Computed values

## SrIn2H2 (space group P-3m1, trigonal)
HSE results
bulk modulus B0: 38 GPa

## B7NSb6 (space group R3)
GGA-PBEsol results
single-crystal elastic constant C13: 42.96 GPa
single-crystal elastic constant C33: 285.6 GPa
single-crystal elastic constant C44: 84.38 GPa
νH: 0.188
polycrystalline longitudinal sound velocity: 6.267 km s⁻¹
aggregate shear-wave velocity VS: 3.885 km s⁻¹

## MgPt2Al (space group I4/mmm)
r²SCAN results
basal-plane ρe-ph at room temperature: 5.436 μΩ-cm
e-ph resistivity at room temperature (I ∥ c): 3.127 μΩ-cm
electron-phonon coupling parameter: 0.232
electron mean free path at room temperature: 35.71 nm

## CaCdAsH (space group P6_3mc, hexagonal), +1.5% uniaxial strain parallel to [11-20]
r2SCAN+D3(BJ) results
εs: 15.4

## zirconium disulphide (ZrS2) (space group R-3m, rhombohedral)
DFT-LDA results
lowest optical phonon frequency at Γ (imaginary shown as negative): 158.9 1/cm

## TiIrAgAl6 (space group P4mm, tetragonal)
PET-OMat-S (machine-learned potential) results
E_form: -0.19 eV per atom

## Nb4ZnSiC2 (space group P-6m2, hexagonal), lattice parameters set to Nb4ZnAlC2 values
HSEsol results
calculated energy gap: 0.00 eV

## layered hexagonal MgMoN2, +0.8% uniaxial strain parallel to [11-20]
GGA-PBEsol results
remark: without LO-TO splitting
highest Γ-point phonon frequency: 778 1/cm

## PbSnSSe (space group R3m, rhombohedral)
CHGNet 0.3.0 (machine-learned potential) results
remark: doubtful: the cells may differ in a second way, such as a distortion that only some of them made, so their differences needn't come from the stated change; without LO-TO splitting
highest Γ-point phonon frequency: 158 1/cm

## SrGaSi (space group P-6m2)
OFR2 results
V/N: 23.3 Å³/atom

## TaSi (space group I4_1md, tetragonal)
GGA-PBEsol results
remark: without LO-TO splitting
highest Γ-point phonon frequency: 394 1/cm

## NbMo6 (space group R-3m, rhombohedral)
r2SCAN+SOC results
calculated energy gap: 0.00 eV